Computed values

Crystal & Space group & System & Functional & Remark & Result \\
\hline
PtAl$_{2}$ & Fm-3m, no. 225 & fluorite lattice, [100] tensile loading under constant 8 GPa hydrostatic confinement, all other strains free to relax, stress and strain as increments from the hydrostatic preload & r2SCAN & past the first instability in r2SCAN & volume strain ε$_{V}$ in tension at ε = 55% 15.0 %; volume strain ε$_{V}$ in tension at ε = 57.5% 15.9 %; volume strain ε$_{V}$ in tension at ε = 60% 16.8 %; volume strain ε$_{V}$ in tension at ε = 62.5% 17.7 %; volume strain ε$_{V}$ in tension at ε = 65% 18.5 % \\
TiB$_{2}$ & P6/mmm, no. 191 & Au replacing Ti, element-rich limits at μ$_{i}$ = μ$_{i}$(pure element) or where a vacancy formation energy reaches zero, other compounds neglected & RPBE on r2SCAN geometries & not checked against measurements; may not be converged with the cell's size & defect formation energy of dissolved Au, Ti-rich chemical potentials, bulk Au reference 7.25 eV; defect formation energy of dissolved Au, B-rich chemical potentials, bulk Au reference 4.15 eV \\
bond scission of adsorbed CH$_{2}$CHCH$_{2}$ that gives CH$_{2}$CHCH* and H* on platinum (111) & - & - & optB88-vdW//rev-vdW-DF2 & not checked against measurements & reaction energy at infinite separation of the adsorbed species 0.25 eV \\
4H-SiC & P6$_{3}$mc, no. 186 & pair made of a H interstitial defect and Ga replacing Si, ground-state configuration in each charge state & r2SCAN & not checked against measurements & relaxation volume in charge state 0 7.6 Å^3; strain derivative of the formation energy in charge state 0 under tensile biaxial strain in the (001) plane -188 meV/%; strain sensitivity of the defect formation energy under [100] uniaxial tensile stress, signed minimum over orientations (q = 0) -110 meV/%; rate of change of the formation energy with uniaxial-stress tensile strain along [100], q = 0, highest value over orientations -51 meV/% \\
amorphous indium zinc oxide with an atomic In:Zn ratio of 1:5 & - & O atom (bonded to 4 Zn; 2.93 Å from the defect) at an O vacancy holding one H (charge +1; as H on metal; the missing O was bonded to 2 In and 2 Zn; nearest metals Zn at 1.9 Å, In at 2.2 Å, In at 2.4 Å, Zn at 2.7 Å and Zn at 3.6 Å) & r2SCAN & not checked against measurements; a learned potential made the glass; without the cell's charged background, about 0.2 eV higher per unit of positive charge; with the core hole its sign may differ & initial-state O 1s core-level binding energy shift relative to the O average in the defect-free film 0.30 eV; O 1s binding energy shift without final-state effects, relative to the same atom in the absence of the defect -0.01 eV \\
clean α-Al$_{2}$O$_{3}$(0001) surface & - & Cl atom (bonded to P; one of 3 alike) of intact adsorbed PCl3, areal coverage of 0.73 per square nanometer & r2SCAN on r2SCAN+rVV10 geometries & at best metastable, as a reacted form is lower & Q$_{Bader}$ of Cl (ground state) -0.53 e \\
rutile GeO2 & P42/mnm & N on O's site next to N on O's site, charge +1, spin 1/2, about C1 symmetry, nucleus: O with 3 Ge at 1.85 to 1.93 Å, 2.43 Å from the atom with the most spin & r2SCAN on HSE06 geometries & this charge is never the stable one; in a test radical the isotropic part was over 25% off the all-electron value & ¹⁷O hyperfine coupling (A$_{xx}$ + A$_{yy}$ + A$_{zz}$)/3 -10.7 MHz; uniaxial hyperfine constant b of the oxygen-17 nucleus (A∥ = a + 2b) -5.12 MHz \\
GeO$_{2}$/Ge(110) interface with a nearby oxygen vacancy & - & depth 0.3 Å in a-GeO$_{2}$ from interface 1, site with 2 Ge bonds, Fermi level at the Ge valence-band maximum, referenced to O$_{2}$ molecules & HSE06 & one site in one model; not checked against measurements & ΔE$_{f}$, charge state 0 2.37 eV \\
amorphous Ga-Zn oxide (Ga:Zn = 5:1) & - & 12 O atoms (those within 4 Å of the defect) at an O vacancy (charge 0; the missing O was bonded to 3 Ga; nearest metals Ga at 1.6 Å, Ga at 1.6 Å, Ga at 2.9 Å, Zn at 3.7 Å and Ga at 3.7 Å) & r2SCAN & not checked against measurements; a learned potential made the glass & mean initial-state chemical shift in O 1s binding energy with respect to the same sites in the defect-free host -0.13 eV \\
CCCCC adsorbed on Al/Co-terminated CoAl(110) precovered with 3.3 I per nm² & - & 0.91 nm² cell & rev-vdW-DF2 & - & shortest C-Al distance (adsorbate C, surface Al) 1.92 Å; shortest C-Co distance (adsorbate C, surface Co) 1.93 Å; largest C-C bond length inside the adsorbate 1.38 Å \\
hexagonal La$_{2}$O$_{3}$ & P-3m1, no. 164 & pair made of Sr replacing La and N replacing O, charge +3, spin 1/2, on the O site with 4 La at a mean 2.39 Å, about C1 symmetry, nucleus: La with 7 O at 2.34 to 2.78 Å, 3.78 Å from the atom with the most spin, mean of 2 alike & DD-PBE0 on HSE06 geometries & - & local spin population from Voronoi analysis 0.004 electrons \\
Ni(dmap)2 adsorbed on Al-terminated Ni2Al3(10-11) & - & dmap: 1-dimethylamino-2-propoxide & optB88-vdW//rev-vdW-DF2 & the same calculation in rev-vdW-DF2 missed its lab check on binding energies & Gibbs adsorption energy within the harmonic approximation at 200 °C and 10 Pa -4.11 eV; Gibbs adsorption energy within the harmonic approximation at 300 °C and 10 Pa -3.81 eV; Gibbs adsorption energy within the harmonic approximation at 400 °C and 10 Pa -3.51 eV \\
the reaction cyclo[CH2CH2CH2CH2CH2CH2CHCH]* → cyclo[CH2CH2CH2CHCH2CH2CHCH]* + H* on Ir(100) & - & - & rev-vdW-DF2 & this method missed its lab check & E$_{TS}$ − E$_{IS}$, with the adsorbed reactant as initial state 0.62 eV; transition-state level on the energy profile, with the gas-phase reactant as zero -1.43 eV \\
surface-fluorinated monoclinic HfO$_{2}$(001) bearing 7.6 bridging fluorine atoms per square nanometer & - & F atom (bonded to Hf of the surface) of reacted hexafluorobutadiene (split into C4F5 (on Hf and O) and F (on Hf)), areal coverage of 0.95 per square nanometer & HSE06 ΔSCF on r2SCAN+rVV10 geometries & its lab check passed, but had no case like this; one of several forms of this termination; the surface is metastable, as it has a lower form; other products may be lower & binding energy E$_{b}$ of the fluorine 1s level with respect to the vacuum level of the surface without adsorbates (calibrated to one measured line) 689.73 eV \\
Zr substituting for one Ti atom at a depth of 3.1 Å in Si/Ti-terminated TiSi(210) & - & unit-cell axes b < c < a & RPBE on rescaled rev-vdW-DF2 geometries & the same calculation in rev-vdW-DF2 missed its lab check on pure metals & substitution energy E$_{sub}$ (Zr on the Ti site, elemental solid reference states) -0.16 eV; energy of segregation from the corresponding site 5.1 Å deep to this site (negative if favorable) -0.09 eV \\
wurtzite AlN & P6$_{3}$mc, no. 186 & pair made of Zr replacing Al and Ga replacing Al, charge 0, spin 1/2, about Cs symmetry, nucleus: Zr with 5 N at 2.06 to 2.72 Å, part of the defect and with the most spin & HSE06 & not checked against measurements & e²qQ/h (⁹¹Zr) -21.2 MHz; quadrupole asymmetry parameter 0.35 \\
amorphous In-Ga-Zn oxide (In:Ga:Zn = 3:1:2) & - & Zn atom (bonded to 4 O; 3.71 Å from the defect) at an O vacancy with one H 4.0 Å away (charge -1; as H on metal; the missing O was bonded to 2 In and 2 Zn; the metals nearest to the vacant site are In at 1.3 Å, In at 1.7 Å, In at 2.8 Å, Zn at 3.8 Å and Ga at 3.8 Å) & r2SCAN & such values missed their lab check; a learned potential made the glass; metals trap two of the electrons, and in HSE06 such forms are almost never as stable as charge +1 & ⁶⁷Zn quadrupole coupling constant (C_Q) -29.4 MHz; η (EFG) 0.79 \\
wurtzite GaN & P63mc & Be on Ga's site next to a vacancy of Ga, charge -1, spin 3/2, about C1 symmetry, nucleus: Ga with 4 N at 1.93 to 1.95 Å, 3.93 Å from the atom with the most spin & r2SCAN on HSE06 geometries & the sign means little, as η is near 1 & ⁶⁹Ga quadrupole coupling constant -8.83 MHz \\
bare Ag(111) & - & ordered monolayer of the carboxylic acid C12H25NO2 (R-COOH → RCOO* + ½ H2, R = 11-aminoundecyl), 4.63 molecules per nm², 1 per cell & rev-vdW-DF2 & - & N$_{gauche}$ in the tails 0 per cell; average number of bonds between adsorbate and surface, N$_{b}$ 3 per molecule; average length of the bonds between the molecule's oxygen and surface silver 2.34 Å \\
Rh_2 supported on Si(100)(2×1)-H, two H per dimer (one on each dimer atom) & - & minimum-energy geometry found, adsorbate–surface reaction allowed & rev-vdW-DF2 & the same calculation in r2SCAN+rVV10 missed its lab check; an atom lies within the surface; the lowest form lies wholly beneath the top layer; it reacts with the surface, and a lower structure may well be missing & cluster binding energy per atom vs. separated adatoms on the surface (positive = bound) 0.29 eV \\
lone Co adatom on the Ti-alloyed Mo(110) surface, with Ti in 25% of top-layer sites & - & - & r2SCAN+rVV10 & this method missed its lab check on metal adatoms; functionals disagree on its spin; the added element's arrangement is assumed & adatom adsorption energy, E$_{ads}$ = E(slab+atom) − E(slab) − E(atom) -4.307 eV \\
Si$_{3}$N$_{4}$ on polar-face Al$_{0.25}$Ga$_{0.75}$N & - & Al atom (bonded to 3 N at 1.87 to 1.88 Å and 1 Se at 2.38 Å; bonded to the added Se; 1.0 Å into the Al0.25Ga0.75N from the interface at the metal face (0001) of Al0.25Ga0.75N) at an N dangling bond (backed by two Si and one Al) with Se in place of the N (charge 0; 1.4 Å into the amorphous Si3N4 from the interface at the metal face (0001) of Al0.25Ga0.75N) in a stack & r2SCAN ΔSCF on HSE06 geometries & atoms' shifts narrowly missed their lab check; one small model of the interface; the frozen core made Al's shifts 12% off in test molecules & Al 2p core-level shift (CLS) referenced to the same atom in the defect-free cell -0.40 eV \\
zinc-blende Ge$_{0.5}$Si$_{0.5}$ & - & Co replacing Si & DD-RSH-CAM & may be too deep; unreliable, as a larger cell changes the relaxation energy greatly; this method missed its lab check on levels & Franck–Condon shift for electron capture at charge 0 0.11 eV \\
amorphous SiO2 with 4.1 OH per nm² & - & etch step (*O)2SiF2 + ClF3(g) → (*O)SiF3 + *OClF2 (ClF3 breaking the Si-O back bond; once the site has reacted with 1 HF), at the Si that starts bonded to F at 1.57, F at 1.58, O at 1.60 and O at 1.61 Å, whose 1.61 Å bond breaks, 1.45 nm² cell & r2SCAN+rVV10 & one patch of a glass that a learned potential made; one site of one small amorphous model; the surface is metastable, as it has a lower form; so low a frequency is only rough & TS imag. freq. (lower limit) 92 cm⁻¹ \\
monoclinic ZrO$_{2}$ & - & N interstitial defect, net magnetization 1 μB (q = +2), 0 μB (q = +1) & HSE06 & the host also self-traps holes; from an extrapolated curve; such barriers missed their lab check, and real ones can be far lower & classical hole capture barrier at charge +1 from the configuration coordinate diagram 0.03 eV \\
ferroelectric orthorhombic Hf$_{0.5}$Zr$_{0.5}$O$_{2}$ (space group Pca21) with 1.56% of the anion sites occupied by S & - & zero stress, one Hf$_{16}$Zr$_{16}$O$_{63}$S SQS supercell, coherent switching path through the t-phase & r2SCAN+rVV10 & this method missed its lab check; real films switch at far lower fields & homogeneous-switching coercive field from the path's steepest slope, forward 13.5 MV/cm; ideal coercive field from the steepest point of the switching energy profile, backward 14.2 MV/cm \\
TaN & P-6m2, no. 187 & free-standing 1.3 nm thick (0001) film, 9 atomic layers thick, Ta-terminated top and bottom, top side covered with 6.7 ordered N adatoms per nm², current in the [11-20] direction at 300 K & PBEsol on rescaled r2SCAN geometries & not checked against measurements; a slightly lower magnetic state may exist; for the clean film: functionals differ widely on its moments & ballistic conductance relative to the clean film along the same crystal direction 0.922 \\
alpha-NbO2 & I41/a & interstitial Ru & DD-RSH-CAM & this charge state isn't settled & r$_{min}$(Ru–O), charge state q = +6 1.95 Å; r$_{min}$(Ru–O), charge state q = +4 2.02 Å; r$_{min}$(Ru–O), charge state q = +2 2.00 Å; r$_{min}$(Ru–O), charge state q = 0 1.98 Å \\
alpha-Si$_{3}$N$_{4}$ & P31c, no. 159 & Mn interstitial defect & HSE06 & a lower state may be missing; less sure for a partly filled d or f shell; the host's gap may be too narrow; this method missed its lab check & (3−/2−) charge transition level above the VBM 5.24 eV; (3−/2−) charge transition level below the CBM 0.89 eV \\
cubic Y$_{2}$O$_{3}$ & Ia-3, no. 206 & Sb replacing Y, Y site, CN = 6 (O), d$_{avg}$ = 2.28 Å, M = 0 μB (q = -2), 1 μB (q = -3) & r2SCAN & it has rearranged away from the named sites; one charge is never the lowest (negative U); one vibration describes it poorly; one charge would lose its carrier to a band; such barriers missed their lab check, and real ones can be far lower & ΔE$_{b}$ for electron capture, q = -2 (classical, from potential energy curves along the configuration coordinate) 0.58 eV \\
Ru/o-Hf$_{0.5}$Zr$_{0.5}$O$_{2}$/Ru stack in short circuit ((111)-oriented Pca2_1 film, (0001)-oriented metal) & - & 6 cation planes thick, ordered alloy, hcp Ru strained to fit the film, abrupt single-domain model, polarization counted from cubic fluorite, with Ge in place of all the outermost cations at its top interface, polarized away from the top interface & LDA on r2SCAN+rVV10 geometries & not checked against measurements & electron barrier shift ΔΦ$_{e}$ at the upper interface (nonstoichiometric minus stoichiometric) 0.60 eV \\
NH2NH adsorbed on Rh(211) precovered with 1.7 (Cp) per nm² & - & 1.78 nm² cell & RPBE//rev-vdW-DF2 & the same calculation in rev-vdW-DF2 missed its lab check on clean surfaces; the search may have missed a lower arrangement of the layer & energy of formation from NH$_{3}$(g) and H$_{2}$(g) 1.38 eV \\